Computed values

Compound  Symmetry  lab value  Method  Remark  Formation energy per atom [eV atom⁻¹]
KLaRu2O6  P4/mmm  -  PBE  -  -1.69
AlB3N3As  Pmm2  -  LDA  doubtful: it includes the strain energy of another functional's geometry  -0.53
Ga3BP3Sb  Pmm2  -  r2SCAN  -  -0.22
NbAlN2  P3m1  -  PET-OMAD-S (machine-learned potential)  -  -1.04
lanthanum sesquioxide  R-3c  La2O3 (P-3m1): formation enthalpy -1790 kJ/mol, or -3.71 eV/atom (298 K)  LDA  doubtful: it includes the strain energy of another functional's geometry  -3.70
ScHfCo4  F-43m  -  PBEsol  -  -0.39
Pt4GeSi  C2/m  -  PBE  doubtful: it includes the strain energy of another functional's geometry  -0.54
BaBiS2Br  I4mm  -  PBE+D3(BJ)  -  -1.26